Simulation summary

Calculations on W2Si3C5 in I-4m2, No. 119 (under biaxial strain of -2% in the (001) plane) with r2SCAN+rVV10 (remark: doubtful: the average over energy may be far from the value at the Fermi level itself, and can even change the other way) yield a density of states within about 0.2 eV of the Fermi energy of 0.347 states/eV per atom.
Calculations on copper magnesium tin sulfide (Cu2MgSnS4) in P-3m1, No. 164 (under an applied pressure of 4 GPa) with AM05 yield a density of states within about 0.2 eV of the Fermi energy of 0.461 states/eV per atom.
Calculations on magnesium copper oxide (Mg3CuO4) in Pm-3m, No. 221 with r²SCAN yield a density of states within about 0.2 eV of the Fermi energy of 0.164 states/eV per atom, a Hill shear modulus of 115.9 GPa, a Young's modulus E in the Hill approximation of 286.4 GPa, an elastic tensor component C11 of 307.9 GPa, an elastic tensor component C12 of 116.7 GPa and an elastic tensor component C44 of 131.8 GPa.
Calculations on Co4GePt in P-6m2, No. 187 with optB86b-vdW yield a density of states within about 0.2 eV of the Fermi energy of 1.264 states/eV per atom, a spin polarisation of the electronic states near the Fermi level of -56.65 % and a largest local spin magnetic moment μ_spin of 1.633 Bohr magnetons.
With PBE, we obtain for Ag7Mg intermetallic in P-6m2, No. 187 a density of states within about 0.2 eV of the Fermi energy of 0.322 states/eV per atom.
Calculations on an isolated sheet of MgSiSe3 with PBEsol+SOC yield a density of states within about 0.2 eV of the Fermi energy of 0.337 states/eV per atom.
Calculations on GaBiO2Te in I4mm, No. 107 with LDA yield a density of states within about 0.2 eV of the Fermi energy of 0.224 states/eV per atom.
With LDA, we obtain for zirconium molybdenum hafnium silicide (ZrMo2HfSi4) in Pmm2, No. 25 (under an applied pressure of 4 GPa) a density of states within about 0.2 eV of the Fermi energy of 0.418 states/eV per atom.
Calculations on Pd3Ni3GeSi2 in P-6, No. 174 (biaxially strained by -3% in the (0001) plane, cell otherwise fixed) with PBEsol yield a density of states within about 0.2 eV of the Fermi energy of 0.239 states/eV per atom, an E(ε) − E(0) of 33.21 meV per atom and an average in-plane stress (tensile positive) of -14.96 GPa.
Calculations on Re2SeTe3 in P3m1, No. 156 with r²SCAN yield a density of states within about 0.2 eV of the Fermi energy of 0.458 states/eV per atom, a spin polarisation of the electronic states near the Fermi level of 65.69 % and a largest local spin magnetic moment μ_spin of 1.027 Bohr magnetons.
With MS2, we obtain for rock-salt AlAs in Fm-3m a density of states within about 0.2 eV of the Fermi energy of 0.374 states/eV per atom, an average band velocity magnitude at EF of 7.302 10⁵ m/s and a ΔE (vs. P63/mmc phase) of 47.92 meV per atom.
Calculations on lithium zirconium sulfide (LiZr2S4) in C2/m, No. 12 (under biaxial strain of -2.4% in the (100) plane) with MS2 yield a density of states within about 0.2 eV of the Fermi energy of 0.298 states/eV per atom.
Calculations on orthorhombic PtSi (+3% uniaxial strain parallel to [100]) with RPBE yield a density of states within about 0.2 eV of the Fermi energy of 0.263 states/eV per atom.
With RPBE, we obtain for NbMo intermetallic in Cmmm, No. 65 (sheared by +5.4% between the [010] and [001] axes) a density of states within about 0.2 eV of the Fermi energy of 0.635 states/eV per atom and an average band velocity magnitude at EF of 7.494 10⁵ m/s.
With PBEsol, we obtain for Nb4C3N in Pm-3m (remark: doubtful) a density of states within about 0.2 eV of the Fermi energy of 0.366 states/eV per atom.
With PBEsol, we obtain for VMoN2 in P-6m2 (on the lattice of NbMoN2) a density of states within about 0.2 eV of the Fermi energy of 0.472 states/eV per atom and an average band velocity magnitude at EF of 3.222 10⁵ m/s.